Calculated properties

Calculations on F-adsorbed bcc Mo(211), 1 F atom per simulation cell (periodic surface cell of 146 Å²) with DFT-r2SCAN (remark: not checked against measurements) yield a share of surface-reflected electrons that conserve k∥ of 0.86 and a fraction of electrons undergoing interband reflection of 0.21.

With DFT-r2SCAN, we obtain for hcp Ru(0001) with an ordered adlayer of one O atom per two primitive surface cells (p(2×1) pattern, 13 Å² surface cell) (remark: not checked against measurements; the layer's order was imposed) a share of surface-reflected electrons that conserve k∥ of 0.57 and a fraction of electrons undergoing interband reflection of 0.42.

Calculations on single S atom adsorbed on the fcc Ir(111) surface in each periodic cell (periodic surface cell of 102 Å²) with DFT-r2SCAN (remark: not checked against measurements) yield a share of surface-reflected electrons that conserve k∥ of 0.68 and a fraction of electrons undergoing interband reflection of 0.46.

With DFT-r2SCAN, we obtain for single S atom adsorbed on the fcc Cu(100) surface in each periodic cell (periodic surface cell of 102 Å²) (remark: not checked against measurements) a share of surface-reflected electrons that conserve k∥ of 0.60 and a fraction of electrons undergoing interband reflection of 0.00.